According to r²SCAN, the (310) surface of Nd2ScSi2 (No. 127) has a work function of 3.36 eV.
According to r²SCAN, the (100) surface of Y2Si (No. 139) has a work function of 3.34 eV.
According to r²SCAN, the (10-11) surface of Sc2Fe3Si (P63/mmc) has a work function of 3.30 eV.
At the r²SCAN level, the (010) surface of CaMg5Zn2 (No. 71) shows a work function of 3.21 eV.
According to r²SCAN, the (021) surface of Y2Ni3Si5 (No. 72) (no spin) has a work function of 4.23 eV.
At the r²SCAN level, the (50-1) surface of Fe8Co2Ga (No. 12) shows a work function of 3.87 eV.
At the r²SCAN level, the (102) surface of ThCuAs2 (No. 129) shows a work function of 3.41 eV.
According to r²SCAN, the (10-1) surface of MnNi3Ge2 (No. 11) has a work function of 4.58 eV.
At the r²SCAN level, the (103) surface of HfCuSiAs (No. 129) shows a work function of 4.33 eV.
At the r²SCAN level, the (131) surface of Y5ZrN6 (C2/m) shows a work function of 1.88 eV.
At the r²SCAN+rVV10 level, the (100) surface of zincblende GaBi (No. 216) shows a work function of 4.30 eV.
At the r²SCAN level, the (112) surface of Co6AlSi (P4/mmm) shows a work function of 4.93 eV.
According to r²SCAN, the (10-10) surface of Ti3V2Ge3 (No. 193) has a work function of 4.88 eV.
At the r²SCAN level, the (013) surface of LaPtGe2 (No. 71) shows a work function of 3.33 eV.
According to r²SCAN, the (10-12) surface of GaTi3N2 (No. 194) has a work function of 3.44 eV.
According to r²SCAN, the (010) surface of TiMo3 (Immm) has a work function of 4.56 eV.
According to r²SCAN+rVV10, the (150) surface of CaBi2 (No. 63) has a work function of 3.70 eV.
At the r²SCAN level, the (10-10) surface of TiP (No. 194) shows a work function of 4.42 eV.
At the r²SCAN level, the (111) surface of Fe10AlB3 (No. 225) shows a work function of 4.06 eV.
At the r²SCAN+rVV10 level, the (103) surface of Cu3GeTe4 (No. 121) shows a work function of 5.06 eV.
According to r²SCAN, the (131) surface of CaCuGe2 (Cmcm) has a work function of 3.86 eV.
According to r²SCAN, the (111) surface of ZrCuSi2 (No. 129) has a work function of 4.40 eV.
At the r²SCAN level, the (014) surface of Mn4FeCo3 (No. 71) shows a work function of 3.75 eV.
According to r²SCAN, the (102) surface of Ca5Hg3 (No. 140) has a work function of 2.96 eV.